Calculated properties

According to r2SCAN, Au<sub>4</sub>ZnGa (Cmc2<sub>1</sub>) has an intensity reflection coefficient at 450 nm of 69 %, an intensity reflection coefficient at 550 nm of 73 %, an intensity reflection coefficient at 633 nm of 75 % and an intensity reflection coefficient at 650 nm of 75 %. At the r2SCAN level, CaY<sub>2</sub>Zn<sub>3</sub> (P4/mmm) shows an intensity reflection coefficient at 450 nm of 49 %, an intensity reflection coefficient at 550 nm of 46 %, an intensity reflection coefficient at 633 nm of 53 % and an intensity reflection coefficient at 650 nm of 54 %. According to r2SCAN, ordered Hf<sub>0.5</sub>Zr<sub>0.5</sub>Al (Amm2) has an intensity reflection coefficient at 450 nm of 45 %, an intensity reflection coefficient at 550 nm of 47 %, an intensity reflection coefficient at 633 nm of 51 % and an intensity reflection coefficient at 650 nm of 51 %. According to r2SCAN, Pt<sub>7</sub>GaGe<sub>2</sub> (I4/mmm) has an intensity reflection coefficient at 450 nm of 58 %, an intensity reflection coefficient at 550 nm of 61 %, an intensity reflection coefficient at 633 nm of 60 % and an intensity reflection coefficient at 650 nm of 60 %. According to r2SCAN, Rh<sub>3</sub>PdZn<sub>4</sub> (I4/mmm) has an intensity reflection coefficient at 450 nm of 51 %, an intensity reflection coefficient at 550 nm of 54 %, an intensity reflection coefficient at 633 nm of 53 % and an intensity reflection coefficient at 650 nm of 53 %. According to r2SCAN, MgIrGa3 (P21/m) has an intensity reflection coefficient at 450 nm of 55 %, an intensity reflection coefficient at 550 nm of 57 %, an intensity reflection coefficient at 633 nm of 59 % and an intensity reflection coefficient at 650 nm of 59 %. According to r2SCAN+U, Eu2UF8 (I4/mmm) has an intensity reflection coefficient at 450 nm of 6 %, an intensity reflection coefficient at 550 nm of 6 %, an intensity reflection coefficient at 633 nm of 6 % and an intensity reflection coefficient at 650 nm of 6 %. At the r2SCAN level, LaRu<sub>2</sub>Ga<sub>5</sub> (Immm) shows an intensity reflection coefficient at 450 nm of 43 %, an intensity reflection coefficient at 550 nm of 51 %, an intensity reflection coefficient at 633 nm of 55 % and an intensity reflection coefficient at 650 nm of 55 %. According to r2SCAN, NbNi<sub>2</sub>B<sub>2</sub> (Cmc2<sub>1</sub>) has an intensity reflection coefficient at 450 nm of 49 %, an intensity reflection coefficient at 550 nm of 53 %, an intensity reflection coefficient at 633 nm of 55 % and an intensity reflection coefficient at 650 nm of 55 %. At the r2SCAN level, Pd<sub>3</sub>Au<sub>7</sub> (C2/m) shows an intensity reflection coefficient at 450 nm of 53 %, an intensity reflection coefficient at 550 nm of 55 %, an intensity reflection coefficient at 633 nm of 60 % and an intensity reflection coefficient at 650 nm of 61 %. At the r2SCAN level, Y<sub>3</sub>Cu<sub>2</sub>Si<sub>3</sub> (Cmcm) shows an intensity reflection coefficient at 450 nm of 40 %, an intensity reflection coefficient at 550 nm of 46 %, an intensity reflection coefficient at 633 nm of 48 % and an intensity reflection coefficient at 650 nm of 48 %. According to r2SCAN, Zr3NiIrPtAl3 (P-6) has an intensity reflection coefficient at 450 nm of 51 %, an intensity reflection coefficient at 550 nm of 57 %, an intensity reflection coefficient at 633 nm of 54 % and an intensity reflection coefficient at 650 nm of 54 %. At the r2SCAN level, BaMg<sub>6</sub>Cd<sub>2</sub> (P4/mmm) shows an intensity reflection coefficient at 450 nm of 78 %, an intensity reflection coefficient at 550 nm of 72 %, an intensity reflection coefficient at 633 nm of 74 % and an intensity reflection coefficient at 650 nm of 75 %. At the r2SCAN level, Y<sub>8</sub>As<sub>3</sub>PS<sub>3</sub> (R-3m) shows an intensity reflection coefficient at 450 nm of 26 %, an intensity reflection coefficient at 550 nm of 19 %, an intensity reflection coefficient at 633 nm of 23 % and an intensity reflection coefficient at 650 nm of 26 %. According to r2SCAN, IrCu<sub>5</sub>Ga<sub>2</sub> (Pbam) has an intensity reflection coefficient at 450 nm of 53 %, an intensity reflection coefficient at 550 nm of 60 %, an intensity reflection coefficient at 633 nm of 63 % and an intensity reflection coefficient at 650 nm of 64 %. At the r2SCAN level, La<sub>2</sub>Ag<sub>2</sub>In<sub>3</sub> (Cmcm) shows an intensity reflection coefficient at 450 nm of 48 %, an intensity reflection coefficient at 550 nm of 55 %, an intensity reflection coefficient at 633 nm of 56 % and an intensity reflection coefficient at 650 nm of 56 %. At the r2SCAN level, GdAg6O8Cl (Fm-3m) shows an intensity reflection coefficient at 450 nm of 28 %, an intensity reflection coefficient at 550 nm of 33 %, an intensity reflection coefficient at 633 nm of 16 % and an intensity reflection coefficient at 650 nm of 18 %. According to r2SCAN, CaSn (Cmcm) has an intensity reflection coefficient at 450 nm of 45 %, an intensity reflection coefficient at 550 nm of 49 %, an intensity reflection coefficient at 633 nm of 51 % and an intensity reflection coefficient at 650 nm of 51 %. According to r2SCAN, Pd<sub>6</sub>SnB<sub>2</sub> (C2/m) has an intensity reflection coefficient at 450 nm of 48 %, an intensity reflection coefficient at 550 nm of 49 %, an intensity reflection coefficient at 633 nm of 52 % and an intensity reflection coefficient at 650 nm of 53 %. At the r2SCAN level, TbNiBC (P4/nmm) shows an intensity reflection coefficient at 450 nm of 46 %, an intensity reflection coefficient at 550 nm of 49 %, an intensity reflection coefficient at 633 nm of 49 % and an intensity reflection coefficient at 650 nm of 49 %. According to r2SCAN, CoNiPt<sub>2</sub> (Pmmm) has an intensity reflection coefficient at 450 nm of 66 %, an intensity reflection coefficient at 550 nm of 68 %, an intensity reflection coefficient at 633 nm of 67 % and an intensity reflection coefficient at 650 nm of 67 %. According to r2SCAN, Pd<sub>2</sub>Te (I4/mmm) has an intensity reflection coefficient at 450 nm of 55 %, an intensity reflection coefficient at 550 nm of 58 %, an intensity reflection coefficient at 633 nm of 57 % and an intensity reflection coefficient at 650 nm of 56 %. According to r2SCAN, LaNi<sub>2</sub>Au (Pmma) has an intensity reflection coefficient at 450 nm of 52 %, an intensity reflection coefficient at 550 nm of 54 %, an intensity reflection coefficient at 633 nm of 54 % and an intensity reflection coefficient at 650 nm of 55 %. According to r2SCAN, HfNiPtIn (F-43m) has an intensity reflection coefficient at 450 nm of 42 %, an intensity reflection coefficient at 550 nm of 40 %, an intensity reflection coefficient at 633 nm of 45 % and an intensity reflection coefficient at 650 nm of 44 %. According to r2SCAN, LaCu4P3 (P4/nmm) has an intensity reflection coefficient at 450 nm of 53 %, an intensity reflection coefficient at 550 nm of 51 %, an intensity reflection coefficient at 633 nm of 48 % and an intensity reflection coefficient at 650 nm of 48 %. According to r2SCAN, AgIn<sub>8</sub>Ga<sub>2</sub> (Immm) has an intensity reflection coefficient at 450 nm of 89 %, an intensity reflection coefficient at 550 nm of 89 %, an intensity reflection coefficient at 633 nm of 89 % and an intensity reflection coefficient at 650 nm of 89 %. At the r2SCAN level, Sr<sub>2</sub>Rh<sub>2</sub>Cu<sub>15</sub> (R-3m) shows an intensity reflection coefficient at 450 nm of 58 %, an intensity reflection coefficient at 550 nm of 63 %, an intensity reflection coefficient at 633 nm of 62 % and an intensity reflection coefficient at 650 nm of 63 %. At the r2SCAN level, Sc<sub>2</sub>Nb<sub>3</sub>Ge<sub>3</sub> (Amm2) shows an intensity reflection coefficient at 450 nm of 46 %, an intensity reflection coefficient at 550 nm of 52 %, an intensity reflection coefficient at 633 nm of 52 % and an intensity reflection coefficient at 650 nm of 52 %. At the r2SCAN level, Y<sub>3</sub>Ag<sub>2</sub>Zn<sub>2</sub> (C2/m) shows an intensity reflection coefficient at 450 nm of 49 %, an intensity reflection coefficient at 550 nm of 50 %, an intensity reflection coefficient at 633 nm of 53 % and an intensity reflection coefficient at 650 nm of 53 %. According to r2SCAN, NbVW (Cmme) has an intensity reflection coefficient at 450 nm of 55 %, an intensity reflection coefficient at 550 nm of 59 %, an intensity reflection coefficient at 633 nm of 62 % and an intensity reflection coefficient at 650 nm of 62 %. According to r2SCAN, Sr<sub>2</sub>Pd<sub>4</sub>InAs<sub>3</sub> (P-4m2) has an intensity reflection coefficient at 450 nm of 23 %, an intensity reflection coefficient at 550 nm of 57 %, an intensity reflection coefficient at 633 nm of 60 % and an intensity reflection coefficient at 650 nm of 61 %. According to r2SCAN, La5Ni2Au5 (C2/m) has an intensity reflection coefficient at 450 nm of 54 %, an intensity reflection coefficient at 550 nm of 56 %, an intensity reflection coefficient at 633 nm of 58 % and an intensity reflection coefficient at 650 nm of 59 %.